Calculated properties

Formula & Space group & Method & Conduction-band density of states mass m$_d$* on the n-type side [mₑ] & Theoretical minimum direct gap minus fundamental gap [eV] \\
\hline
rorisite (calcium chloride fluoride) & P4/nmm & HSE06 with spin-orbit coupling & 0.64 & 0.00 \\
CuCdGaS$_3$ & Cm & HSE06 with spin-orbit coupling & 0.21 & 0.00 \\